Simulation summary

gaseous Hf(OSiH2OSiH2(cyclo[C(CH3)CHCHCHCH]))(MeCp)(CH3)2; ωB97X-D3(BJ); dipole moment 1.69 D
gaseous Li(C17H35N4) (C17H35N4 has SMILES CCN(CC)CCN=C(C)C=C(C)[N-]CCN(CC)CC), from the crystal with space group P-1, 4 formula units per primitive cell; rev-vdW-DF2; dipole moment 4.10 D; mean Li-N bond length 2.050 Å
gaseous Mo(CH3N(CH3)NH)F4; ωB97X-D3(BJ); dipole moment 5.80 D
gaseous Pt(OOH)Cl(CO)2; ωB97X-D3(BJ); dipole moment 4.86 D
gaseous PtF2(CO)2; ωB97X-D3(BJ); dipole moment 6.10 D
gaseous NiOCl2; ωB97X-D3(BJ); dipole moment 0.80 D
gaseous V((CH3)3CNH)Cl3; ωB97X-D3(BJ); dipole moment 4.58 D
gaseous Pt(CH3)(NH2)(CO)2; ωB97X-D3(BJ); dipole moment 1.59 D
gaseous RuCl2I2; ωB97X-D3(BJ) (remark: a ground state's spin is unsure); dipole moment 0.95 D
gaseous RuO(SiCl2F)F3; ωB97X-D3(BJ) (remark: a species has a lower, rearranged form); dipole moment 2.83 D
gaseous GeH2FSiF3; ωB97X-D3(BJ); dipole moment 2.21 D
gaseous Ru(CH3CH(CH3)O)Cl3; ωB97X-D3(BJ); dipole moment 5.42 D